DFT results

Task: estimate the v2-sregTM result for a zinc-for-copper substitution (Zn_Cu) in intermetallic PtAgCuAl3 (Pmm2) (1 in 4).
Answer: density of states within about 0.4 eV of the Fermi energy 0.396 states/eV per atom

Q: What does AM05 give for Y6BiO12 (yttrium bismuth oxide) (R-3) (remark: doubtful: a reported test of magnetic order or of stability may not show what is said of it)?
A: The density of states within about 0.4 eV of the Fermi energy is 0.591 states/eV per atom.